{"compound": "the aqueous oxidation of the Si-Ge bond of SiF3-Ge(SiH3)3 (a cluster model of SiGe) by peracetic acid", "system": "3 further explicit waters, etchant at 1 mol/L, multistep oxidation", "method": "LC-ωPBE-D3(BJ)/SMD//B3LYP-D4", "remark": "this method missed its lab check", "G(reactant complex) − G(separated reactants) at 25 °C [kJ/mol]": 26.9, "Gibbs free energy of the first transition state (Si-O bond formation and H transfer) relative to the separated reactants at 25 °C [kJ/mol]": 29.8, "Gibbs free energy of the first intermediate (adduct) relative to the separated reactants at 25 °C [kJ/mol]": 23.3, "ΔG of TS2 vs. separated reactants (Si–O formation, 25 °C) [kJ/mol]": 42.5, "Gibbs free energy of the second intermediate (adduct) relative to the separated reactants at 25 °C [kJ/mol]": 20.4, "Gibbs energy of the third transition state relative to the separated reactants (Ge-O forms, Si-Ge breaks and O-O breaks, 25 °C) [kJ/mol]": 51.9}
{"compound": "Ni36Al54C10 as a non-crystalline solid", "system": "liquid-quenched", "method": "PBEsol", "remark": "some light atoms bonded to each other; not fully relaxed; a learned potential made the glass", "typical distance from each C atom to its closest C neighbor [angstrom]": 2.74, "typical interatomic distance from carbon to the closest nickel [angstrom]": 1.99, "typical interatomic distance from carbon to the closest aluminum [angstrom]": 2.02, "typical distance from each Ni atom to its closest Ni neighbor [angstrom]": 2.53, "typical interatomic distance from nickel to the closest aluminum [angstrom]": 2.36, "typical distance from each Al atom to its closest Al neighbor [angstrom]": 2.66}
{"compound": "monoclinic zirconia", "space_group": "P21/c", "system": "pair made of Ge on the Zr site and Y on the Zr site, charge 0, spin 1/2, about C1 symmetry, nucleus: O with 1 Ge at 1.87 Å, 1 Zr at 2.19 Å and 1 Y at 2.59 Å, 2.2 Å from the atom with the most spin", "method": "HSE06", "remark": "a lower, rearranged state exists", "¹⁷O isotropic hyperfine coupling constant [MHz]": -53.5, "anisotropic ¹⁷O hyperfine coupling constant b (A∥ = a + 2b) [MHz]": -71.2, "¹⁷O nuclear quadrupole coupling e²Qq/h [MHz]": 8.11, "quadrupolar asymmetry parameter η_Q": 0.47, "site spin magnetisation (Voronoi-cell integration) [electrons]": 0.445, "s contribution to the site's PAW-sphere spin magnetisation [electrons]": 0.010}
{"compound": "amorphous HfO2 on monolayer WS2", "system": "W atom (bonded to 5 S at 2.37 to 2.40 Å; 2.3 Å from the defect's centre; 3.0 Å into the monolayer WS2 from the other interface) at an S vacancy (charge 0; 1.5 Å into the monolayer WS2 from the interface) in a stack", "method": "PBEsol ΔSCF on HSE06+D3(BJ) geometries", "remark": "atoms' shifts narrowly missed their lab check; one small model of the interface", "W 4f core-level shift relative to the same atom in the defect-free structure [eV]": -0.08, "W 4f binding-energy shift excluding final-state screening, vs. the same atom with no defect [eV]": -0.01, "W 4f ΔBE, final-state part (with defect minus without, same atom) [eV]": -0.07}
{"compound": "orthorhombic strontium bismuth tantalate", "space_group": "Cmc21", "system": "Ga on the Sr site", "method": "HSE06", "nearest-neighbour Ga–O distance, charge state +1 [angstrom]": 1.87, "magnitude of the Ga displacement from its lattice site for defect charge +1 [angstrom]": 0.90, "nearest-neighbour Ga–O distance, charge state -1 [angstrom]": 2.60, "magnitude of the Ga displacement from its lattice site for defect charge -1 [angstrom]": 0.07}
{"compound": "amorphous InGaZnO_x (In/Ga/Zn molar ratio 3/1/1)", "system": "O atom (bonded to 4 In; 3.84 Å from the defect) at an O vacancy with one H 2.2 Å away (charge -1; as H on metal; the missing O was bonded to 2 In and 1 Zn; the metals nearest to the vacant site are In at 1.6 Å, Zn at 1.7 Å, In at 2.4 Å, Ga at 3.3 Å and In at 3.5 Å)", "method": "HSE06 on r2SCAN geometries", "remark": "such values missed their lab check; a learned potential made the glass; it may ionize in a larger cell; metals trap two of the electrons, and in HSE06 such forms are almost never as stable as charge +1", "C_Q(¹⁷O) [MHz]": -2.07}
{"compound": "SiHI2 adsorbed on Co/Si-terminated CoSi(100) precovered with 20.5 Co per nm²", "system": "1.17 nm² cell", "method": "rev-vdW-DF2", "remark": "this method missed its lab check on clean surfaces; an adsorbed state may be short-lived", "formation energy (gas-phase references: HI, SiH4, H2) [eV]": -3.89, "ΔΔE_ads vs. clean surface (positive = weaker binding) [eV]": -0.04}
{"compound": "4H-silicon carbide", "space_group": "P63mc", "system": "pair made of a C antisite on the Si site and O on the C site, 4H polytype, charge +1, spin 1/2, on the hexagonal site of C and the quasi-cubic site of Si, about Cs symmetry, nucleus: C with 1 C at 1.56 Å and 3 Si at 1.91 to 1.95 Å, 1.56 Å from the atom with the most spin, mean of 3 alike", "method": "HSE06", "A_iso(¹³C) [MHz]": -22.2, "dipolar part of the ¹³C hyperfine interaction, (A∥ − A_iso)/2 [MHz]": 2.10, "site spin magnetisation (Voronoi-cell integration) [electrons]": 0.018, "s contribution to the site's PAW-sphere spin magnetisation [electrons]": -0.003, "net p-electron spin within the atom's projector augmented-wave sphere [electrons]": -0.006}
{"compound": "diamond cubic Si", "space_group": "Fd-3m", "system": "As on Si's site next to interstitial Si, net spin 0 μB at charge +1 and 1 μB at charge 0", "method": "HISS", "remark": "it has rearranged away from the named sites; such values missed their lab check", "Franck–Condon energy E_FC in final charge state +1, from the ground-state geometry of initial charge state 0 [eV]": 0.29, "Franck–Condon energy E_FC in final charge state 0, from the ground-state geometry of initial charge state +1 [eV]": 0.44}
{"compound": "amorphous GaZnO_x (Ga/Zn = 5/1)", "system": "O atom (bonded to 2 Ga; 1.55 Å from the defect) at interstitial H (charge -1; as a hydroxyl; nearest metals Ga at 2.4 Å, Ga at 2.5 Å, Ga at 2.6 Å, Ga at 2.6 Å and Ga at 2.9 Å)", "method": "r2SCAN", "remark": "not checked against measurements; a learned potential made the glass; metals trap two of the electrons; includes a lasting rearrangement of the glass; without the cell's charged background, about 0.2 eV higher per unit of positive charge; with the core hole its sign may differ", "initial-state O 1s binding energy relative to the average for oxygen in the defect-free film [eV]": -0.03, "initial-state oxygen 1s core-electron binding energy minus that of the same atom without the defect [eV]": 0.58}
{"compound": "amorphous GaZnO_x (Ga/Zn = 1/5)", "system": "O atom (bonded to 1 Ga and 2 Zn; 2.94 Å from the defect) at an O vacancy holding two H (charge 0; as two H on metals; the missing O was bonded to 1 Ga and 3 Zn; nearest metals Ga at 1.8 Å, Zn at 2.0 Å, Zn at 2.7 Å, Zn at 2.8 Å and Zn at 3.1 Å)", "method": "LAK on r2SCAN geometries", "remark": "such values missed their lab check; a learned potential made the glass", "C_Q(¹⁷O) [MHz]": 5.12}
{"compound": "AsH3 adsorbed on fluorinated monoclinic HfO2(001), with 7.6 bridging F per nm²", "system": "coverage 0.95 per nm², intact", "method": "RPBE-D3//r2SCAN+rVV10", "remark": "not checked against measurements; one of several forms of this termination; the surface is metastable, as it has a lower form", "ΔE_ads (negative means binding) [eV]": -0.59}